Simulation summary

According to PW91, brezinaite (Cr3S4) (C2/m) has a net magnetic moment of 1.41 μB/atom.
According to PET-MAD-S 1.6+D3(BJ) (machine-learned potential), ordered SiSe1.5S0.5 (P1) has a volume of 27.3 Å³/atom.